Computed values

Calculations on an O atom (bonded to 2 Si at 1.63 to 1.64 Å with an angle of 125°; 2.5 Å from the defect's centre; 1.1 Å into the amorphous SiO2 from the interface) at interstitial H (charge +1; 1.4 Å into the Si from the interface) in a stack of SiO2/Si(110) interface with HSE06 ΔSCF (remark: atoms' shifts narrowly missed their lab check; one small model of the interface) yield an O 1s binding energy shift relative to the average inside the defect-free amorphous SiO2 of -0.28 eV.

Calculations on Li on Zn's site next to a vacancy of O in wurtzite ZnO (P63mc) (charge +1, atom: O with 1 Li at 1.87 Å and 3 Zn at 1.93 to 1.95 Å, 1.9 Å from the defect) with r2SCAN ΔSCF (remark: such values missed their lab check) yield an E_B(O 1s) − E_B(O 1s, perfect crystal) of -0.17 eV, an initial-state O 1s binding-energy shift with respect to the pristine crystal of -0.30 eV and a final-state contribution to the O 1s core-level shift relative to the perfect crystal of 0.13 eV.